First-principles data

formation of [Y(C2H4O7P2)(H2O)4]⁻ and 4 H2O from aqueous [Y(H2O)8]³⁺ and C2H4O7P2⁴⁻, ligand, in any protonation state: 1-hydroxyethane-1,1-diphosphonate by LC-ωPBE-D3(BJ)/SMD//B3LYP-D4 with no outer waters (remark: the same calculation in ωB97M-V/SMD missed its lab check; the method's mean absolute error on like measurements is 10.4 log units) → log10 of the complex formation constant at 25 °C 37.0